First-principles data

According to DFT-PBEsol, a Ga-on-Al substitution in Al8CuPt2Rh (space group P422, no. 89) (substitution level 1/16) has a density of states within about 0.4 eV of the Fermi energy of 0.406 states/eV per atom.
At the mBEEF level, CV2 (space group P-3m1, no. 164) shows a density of states within about 0.4 eV of the Fermi energy of 0.534 states/eV per atom.
According to DFT-PBEsol, a neutral Y-on-In antisite defect in AlInScY (space group P4mm, no. 99) (periodic cell with 32 atoms) has a density of states within about 0.4 eV of the Fermi energy of 0.734 states/eV per atom.
According to HSE12s, a Cd-on-Ru substitution (site 2 of 2) in Ru2Si (space group Pnma, no. 62) (substitution level 1/16) has a density of states within about 0.4 eV of the Fermi energy of 0.449 states/eV per atom.